{"formula": "In2Al5As4P3", "sg": "R3m", "case": "under 2 GPa", "xc": "DFT-PBEsol", "theoretical minimum direct band gap [eV]": 1.079}
{"formula": "tetragonal barium titanium oxide", "case": "+3.6% shear, axes [100] and [001]", "xc": "DFT-HSE06", "theoretical minimum direct band gap [eV]": 4.083, "E_strain [meV per atom]": 4.103, "σ_shear [GPa]": 3.552, "observed": "unstrained BaTiO3 (P4mm): smallest direct gap 3.05 eV (298 K, optical absorption)"}